- CdPt<sub>3</sub> (space group P4/mmm, no. 123): GGA-PBEsol ρ × λ (directional average) 7.387 10⁻¹⁶ Ω m², resistivity–mean free path product in the basal plane 5.796 10⁻¹⁶ Ω m², bulk resistivity × MFP, c direction 16.39 10⁻¹⁶ Ω m², Poisson's ratio (Voigt–Reuss–Hill average) 0.369, longitudinal wave speed c<sub>L</sub> in a polycrystal 4.068 km/s, polycrystalline transverse sound velocity 1.854 km/s
- ordered Mg<sub>0.75</sub>Zn<sub>0.25</sub>Te (space group I-42m, no. 121): HSE calculated E<sub>g</sub> (direct) 2.915 eV